| compound | space group | method | isotropic Eliashberg Tc [K] |
|---|---|---|---|
| tetragonal AlPdCaSi2 | I-4m2, no. 119 | isotropic Eliashberg theory in r2SCAN | 0.0 |